ZrCp(NMe2)3 adsorbed on Ge(100)-(2×1), with one H on each dimer atom (adsorbed without dissociation, 0.78/nm²) was studied in ωB97M-V//r²SCAN+rVV10 (remark: not checked against measurements; at best metastable, as a reacted form is lower in r2SCAN+rVV10), where its adsorption energy (negative if bound) equals -0.83 eV. Within r²SCAN+rVV10//rev-vdW-DF2, RhCl(PF3)2 adsorbed on Rh(211) precovered with 7.9 CH3 per nm² (1.78 nm² cell) (remark: the same calculation in rev-vdW-DF2 missed its lab check on clean surfaces; the layer rearranges into a higher form than its reference, and a lower one may exist; a pose with a barely broken bond is lower; an adsorbed state may be short-lived; the search may have missed a lower arrangement of the layer; the slab's lower magnetic state isn't used) is found to have an adsorption energy E_ads (negative = bound) of -1.61 eV. Within HSE06-D3//r²SCAN+rVV10, Si₂H₆ on clean monoclinic HfO₂(001) (adsorbed without dissociation, 0.95/nm²) (remark: not checked against measurements; the surface is metastable, as it has a lower form; at best metastable, as a reacted form is lower in r2SCAN+rVV10; a bond of the surface opens) is found to have an adsorption energy (negative if bound) of -1.91 eV. Within r²SCAN+rVV10//rev-vdW-DF2, Ir(Me-amd)(CO)2 adsorbed on Ir(111) precovered with 15.5 Zn per nm² (1.61 nm² cell, Me-amd: N,N'-dimethylacetamidinate) (remark: the same calculation in rev-vdW-DF2 missed its lab check on clean surfaces) is found to have an adsorption energy E_ads (negative = bound) of -1.77 eV and an adsorption energy difference from the bare surface (positive if weaker) of 2.19 eV. Within rev-vdW-DF2, MoOF₄ adsorbed on the Mo(110) surface precovered with 14.3 × 10^14 Zn atoms/cm² (surface cell area 1.12 nm²) (remark: this method missed its lab check on clean surfaces) is found to have an adsorption energy E_ads (negative = bound) of -1.21 eV. Within optB88-vdW//rev-vdW-DF2, Nb(CH₃)₃Cl₂ on CH₃-covered, Si-terminated NbSi₂(101̄2) (CH₃ coverage 6.5 nm⁻²) (surface cell area 1.53 nm²) (remark: the same calculation in rev-vdW-DF2 missed its lab check on clean surfaces; the surface itself rearranges; may include a further rebuilding of the surface) is found to have an adsorption energy E_ads (negative = bound) of -0.73 eV. Within r²SCAN+rVV10//rev-vdW-DF2, Al(CH₃)₂Cl on Al/Cu-terminated η2-CuAl(001) (axis setting b < c < a) (remark: the same calculation in rev-vdW-DF2 missed its lab check) is found to have an adsorption energy E_ads (negative = bound) of -1.83 eV and an energy of formation from Al(s), CH₄(g), HCl(g) and H₂(g) of -1.61 eV. Within r²SCAN+rVV10, SiH2(NHtBu)2 adsorbed on bare In0.5Ga0.5As(110) (adsorbed without dissociation, 0.51/nm²) (remark: this method missed its lab check; the alloy is an ordered stand-in) is found to have an adsorption energy (negative if bound) of -1.21 eV. CH₃ adsorbed on the Ru(0001) surface precovered with 5.9 × 10^14 O atoms/cm² (surface cell area 1.02 nm²) was studied in r²SCAN+rVV10//rev-vdW-DF2 (remark: the same calculation in rev-vdW-DF2 missed its lab check on clean surfaces), where its adsorption energy E_ads (negative = bound) equals -2.06 eV and its adsorption energy difference from the bare surface (positive if weaker) equals 0.41 eV. Within r²SCAN+rVV10//rev-vdW-DF2, Rh(CH₂CHCH₂)(CO)₂ adsorbed on a MnP-type RhSi(011) slab (axes b < a < c), Si-terminated and precovered with 20.2 Rh per nm² (surface cell area 1.58 nm²) (remark: the same calculation in rev-vdW-DF2 missed its lab check on clean surfaces; an adsorbed state may be short-lived; it may split as it lands) is found to have an adsorption energy E_ads (negative = bound) of -5.24 eV and an adsorption energy difference from the bare surface (positive if weaker) of -2.09 eV. Within r²SCAN+rVV10//rev-vdW-DF2, Ru(Me-amd)2(CO)2 adsorbed on Al-terminated RuAl(100) precovered with 4.3 C2H5 per nm² (1.61 nm² cell, Me-amd: N,N'-dimethylacetamidinate) (remark: the same calculation in rev-vdW-DF2 missed its lab check on clean surfaces) is found to have an adsorption energy E_ads (negative = bound) of -1.14 eV. the SiF₄ adsorption complex on an isolated two-dimensional WS₂ single layer (adsorbed without dissociation, 0.72/nm²) was studied in HSE06-D3//r²SCAN+rVV10 (remark: not checked against measurements), where its adsorption energy (negative if bound) equals -0.34 eV.